Computed values

| Compound | Space group | System | Functional | Remark | Result |
|---|---|---|---|---|---|
| amorphous In-Ga-Zn oxide (In:Ga:Zn = 2:1:3) | - | Zn atom (neighbours O at 1.94, 1.98 and 2.01 Å; H at 1.67 Å; nearest metal Zn at 2.79 Å; 1.67 Å from the defect) at an O vacancy holding one H (charge +1; as H on metal; the missing O was bonded to 1 In and 2 Zn; nearest metals Zn at 1.8 Å, In at 2.0 Å, Zn at 2.6 Å, Zn at 3.4 Å and Zn at 3.4 Å) | LAK ΔSCF on r2SCAN geometries | not checked against measurements; a learned potential made the glass; without the cell's charged background, about 0.2 eV higher per unit of positive charge | Zn 2p core-level shift (CLS) from the mean Zn binding energy in the pristine film 0.48 eV |
| molybdenum mononitride | Pnma | interstitial argon diffusion, Ar_N configuration at rest, fastest-diffusing direction [010], Ar pressure 1 bar, dilute-solution approximation, compound formation suppressed | r2SCAN+rVV10 + harmonic transition-state theory on rescaled r2SCAN geometries and vibrations | not checked against measurements; the defect's cell may have distorted, which slightly raises its energy; the small cell strains the interstitial, raising its energy; the barrier along one axis is at rougher settings; one hop wasn't confirmed by a DFT saddle, so a barrier may be higher | base-10 logarithm of the permeability in atoms per meter per second at 100 °C -187.7; base-10 logarithm of the permeability in atoms per meter per second at 400 °C -97.6; base-10 logarithm of the permeability in atoms per meter per second at 800 °C -55.8 |
| β-ZrF4(100) plus one ZrF4 formula unit | - | ligand transfer F* + Si(CH3)4 → CH3* + SiF(CH3)3, which hands CH3 to the added Zr atom (originally bonded to 6 F), 1.54 nm^2 surface supercell | ωB97M-V//r2SCAN+rVV10 | r2SCAN+rVV10 missed its lab check on barriers; a lower path may exist | activation energy from the adsorbed state 1.57 eV; saddle-point energy relative to the separated reactants 1.09 eV; reverse barrier from the adsorbed products 1.23 eV; max_(i<j) (Ej − Ei) along the reaction path, including desorption 1.57 eV |
| C at the Σ3 (112)[1-10] symmetric tilt grain boundary (coherent twin) in bcc W | - | interstitial, 2.71 solute atoms per nm² | r2SCAN | - | min. C-W interatomic distance, d_min 2.05 angstrom; Q_Bader of solute C -1.74 e; change in grain boundary normal expansion with respect to the clean boundary 0.12 angstrom |
| reaction Hf(CH3)2Cp2* → Hf(CH3)Cp2* + CH3* on Hf/N-terminated HfN(100) | - | - | optB88-vdW//rev-vdW-DF2 | this method puts whole depositions too far uphill; an adsorbed state has a lower form, perhaps behind a barrier | reaction energy relative to isolated adsorbed species, without coadsorbate interactions -0.81 eV |
| monoclinic hafnia | P2_1/c | tin at the hafnium position adjacent to yttrium at the hafnium position (Sn_Hf–Y_Hf), charge 0, spin 1/2, about C1 symmetry, nucleus: Hf with 7 O at 2.00 to 2.32 Å, 2.16 Å from the atom with the most spin | DD-PBE0 on HSE06 geometries | - | net spin within the atom's Voronoi cell -0.015 electrons |
| Ta2AlC | P63/mmc | Cl trapped at a vacancy of Al, Cl next to 3 Ta | RPBE on rescaled r2SCAN geometries | not checked against measurements | binding energy Eb between the vacancy and the Cl interstitial (zero-point vibrations omitted, positive if binding is favourable) 2.46 eV; zero-point-corrected vacancy binding energy E_bind of interstitial Cl (ZPE from r2SCAN, positive when binding is favorable) 2.46 eV |
| V_N near the interface of coherently strained Al0.5Ga0.5N on GaN(0001) | - | 1.6 Å into GaN from interface 1, Ga-polarity (0001) face of GaN touching Al0.5Ga0.5N, 4 bonds to Ga | HISS | one site in one model; the same calculation in HSE06 missed its lab check | thermodynamic charge-state transition energy (+3/+1) from the valence band top of GaN 0.88 eV; thermodynamic charge-state transition energy (+1/0) from the valence band top of GaN 3.63 eV; thermodynamic charge-state transition energy (0/-1) from the valence band top of GaN 3.68 eV |
| hexagonal La2O3 | P-3m1 | Ir on La's site | r2SCAN | the spin is unsure | local magnetic moment on the Ir atom in charge state 0, within its PAW sphere 1.33 Bohr magnetons; local magnetic moment on the Ir atom in charge state -1, within its PAW sphere 0.74 Bohr magnetons |
| vacancy-compensated La-doped ZrO2 in the antipolar Pbca structure, 6.25% La on cation sites, 1.56% V_O on O sites | - | epitaxially strained to the (111) plane of the polar phase at -2% biaxial strain, in its own lowest-energy orientation, single Zr30La2O63 SQS | r2SCAN+rVV10 | - | ECN(La) 6.4; average bond length of La 2.369 angstrom; ECN(Zr) 6.7; average bond length of Zr 2.134 angstrom; ECN(O) 3.4; average bond length of O 2.138 angstrom |
| Si2H6* → SiH3SiH2* + H* on Br-precovered, Si-terminated NbSi2(10-12) (6.5 Br/nm²) | - | cell cross-section 1.53 nm^2 | r2SCAN+rVV10//rev-vdW-DF2 | not checked against measurements; the surface itself rearranges; an adsorbed state may be short-lived; the layer rearranges into a higher form than its reference, and a lower one may exist | reaction energy relative to isolated adsorbed species, without coadsorbate interactions -0.48 eV |
| niobium diboride | P6/mmm | tin at the niobium position (Sn_Nb) | RPBE on r2SCAN geometries | not checked against measurements | solution energy of Sn relative to bulk Sn and bulk Nb 6.67 eV |